First-principles data

Ti3ZnGa8 (No. 123) was studied in DFT-r2SCAN, where its bulk modulus B equals 110 GPa. Mn2GaCrS4 (No. 164) was studied in DFT-r2SCAN, where its bulk modulus B equals 56 GPa. Ga2Ge2O7 (No. 10) was studied in DFT-r2SCAN, where its bulk modulus B equals 199 GPa. Within DFT-r2SCAN, HfAl8C7 (R3m) is found to have a bulk modulus B of 173 GPa.